Calculated properties

## CaCdC₄N₄S₄ (No. 5)
PBEsol results
remark: doubtful: the cell and its end members may not have kept one structure
enthalpy of mixing ΔH_mix from the C2/c end members CaC₂N₂S₂ and CdC₂N₂S₂: 4.312 meV per atom